{"formula": "a 5-layer stack of BN in Ab Bc Ca Ab Ca stacking", "case": "sites lettered from the bottom, anions in capitals", "xc": "DFT (LDA)", "remark": "not checked against measurements", "lattice const. (fixed to the 1L value) [Å]": 2.489, "potential step (top vacuum minus bottom vacuum) [mV]": 295.3, "perpendicular 2D polarization P_⊥ (positive from bottom to top) [pC/m]": 2.615}
{"formula": "[Co(C6H5O)(H2O)5]+ in aqueous media", "case": "octahedral, quartet, ligand bound by 1 phenolic O; ligand, in any protonation state: phenolate", "xc": "ωB97M-V/SMD//B3LYP-D4 with 12 explicit outer waters", "intrinsic atomic orbital charge summed over the explicit outer waters [e]": 0.19}
{"formula": "wurtzite-structure Al0.67Sc0.33N with 4.17% of its cation sites occupied by La", "case": "cell and ions relaxed to zero stress, single Al30Sc16La2N48 SQS cell", "xc": "DFT (r2SCAN)", "static dielectric tensor component ε_11 = ε_22 at constant strain (3 ∥ c)": 10.38, "clamped static relative permittivity along the c axis": 14.39}
{"formula": "clean (100)-oriented TiN surface", "case": "reaction [C5H7O2]* + MoCl5 → Cl* + [C5H7O2]MoCl4* at a full inhibitor layer of acetylacetone (enol) (bound by Hacac → C5H7O2* + ½ H2; 3.4 per nm²), 1.78 nm² of surface per supercell", "xc": "rev-vdW-DF2//r²SCAN+rVV10", "remark": "not checked against measurements; from a constrained structure, not a true saddle", "E_TS − E(separated reactants) [eV]": 0.52}
{"formula": "reaction SiH(SH)(g) + e⁻ → Si(SH)(g) + H⁻(g)", "xc": "r²SCAN-D4//ωB97X-D3(BJ)", "remark": "not checked against measurements", "thermodynamic energy threshold E_thr at 0 K [eV]": 2.37}
{"formula": "Si(111), with one H on each top Si atom", "case": "etch step (*Si)Ge(OH)3 + HF(g) + H2O(g) → *SiH + GeF(OH)3(g) + H2O(g) (HF breaking the last Ge-Si back bond, with H2O as the proton's relay), 1.15 nm² cell", "xc": "transition-state theory on HSE06-D3(BJ)//r²SCAN+rVV10", "remark": "r2SCAN+rVV10 missed its lab check on barriers", "log10 k (k in s⁻¹) at 25 °C, starting from the adsorbed state": -29.8, "log10 k (k in s⁻¹) at 250 °C, starting from the adsorbed state": -12.1, "log10 k (k in s⁻¹) at 600 °C, starting from the adsorbed state": -2.6}
{"formula": "amorphous Ga-Zn-O with Ga:Zn = 1:5", "case": "O atom (neighbours Zn at 1.97 Å (which has 4 O), Ga at 1.97 Å (5 O), Zn at 2.03 Å (5 O); 3.22 Å from the defect) at an O vacancy holding two H (charge 0; as two H on metals; the missing O was bonded to 2 Ga and 1 Zn; nearest metals Ga at 1.7 Å, Zn at 1.9 Å, Ga at 2.9 Å, Zn at 3.4 Å and Zn at 3.6 Å)", "xc": "LAK on r²SCAN geometries", "remark": "such values missed their lab check; a learned potential made the glass; includes a lasting rearrangement of the glass", "¹⁷O NMR quadrupolar coupling parameter C_Q [MHz]": 5.25, "η_Q": 0.41}
{"formula": "HfSi", "sg": "Pnma", "case": "(111) surface, outer planes as cut: Hf/Si/Hf/Si at depths of 0.0/0.3/0.4/1.1 Å, axes: 6.9 × 3.8 × 5.2 Å", "xc": "rev-vdW-DF2", "remark": "not checked against measurements", "work function Φ [eV]": 3.82}
{"formula": "(0001)-oriented β-Si3N4 with surface concentrations of 6.0 × 10¹⁴ NH2/cm² and 6.0 × 10¹⁴ NH/cm²", "case": "Ga atom (bonded to 3 C, and to N of the surface) of intact adsorbed GaEt3, θ = 0.67 nm⁻²", "xc": "r²SCAN on r²SCAN+rVV10 geometries", "ground-state partial charge on Ga from Bader analysis [e]": 1.29, "QTAIM charge of Ga in the presence of the core hole, including the hole's charge [e]": 1.54, "ΔN_Bader of the adsorbate (core-hole state minus ground state, overestimates charge transfer)": 0.15}
{"formula": "amorphous InGaZnO4 of low density (5.53 g/cm³)", "case": "O atom (bonded to 2 In, 1 Ga and 1 Zn; 3.07 Å from the defect) at an O vacancy (charge 0; the missing O was bonded to 2 In and 2 Zn; nearest metals In at 1.6 Å, In at 1.9 Å, Zn at 2.4 Å, Zn at 3.1 Å and Ga at 3.6 Å)", "xc": "LAK on r²SCAN geometries", "remark": "such values missed their lab check; a learned potential made the glass", "¹⁷O NMR quadrupolar coupling parameter C_Q [MHz]": 3.84}
{"formula": "amorphous In-Ga-Zn oxide (In:Ga:Zn = 2:1:1)", "case": "O atom (bonded to 2 In and 1 Ga; 3.87 Å from the defect) at an O vacancy (charge 0; the missing O was bonded to 2 In and 2 Zn; nearest metals In at 1.3 Å, In at 1.8 Å, Zn at 2.3 Å, Zn at 2.7 Å and Ga at 3.5 Å)", "xc": "DFT (r2SCAN)", "remark": "not checked against measurements; a learned potential made the glass; includes a lasting rearrangement of the glass; with the core hole its sign may differ", "initial-state contribution to the O 1s binding energy shift from the average over O atoms in the defect-free film [eV]": 0.09, "defect-induced initial-state shift in the O 1s binding energy of the same atom [eV]": -0.13}
{"formula": "C-substituted InP (F-43m, In-site dopant fraction 6.25%, dopant concentration 1.2×10²¹ cm⁻³)", "case": "periodic array of neutral dopants, at the undoped r2SCAN+rVV10 lattice, site symmetry 3m, no spin-orbit coupling", "xc": "DFT (r2SCAN)", "remark": "not checked against measurements; another form is close in energy, and other methods may prefer it", "supercell magnetic moment per dopant atom [Bohr magnetons]": 1, "on-site magnetic moment of carbon [Bohr magnetons]": 0.33, "contribution of C's neighbours to the magnetic moment [Bohr magnetons]": 0.03}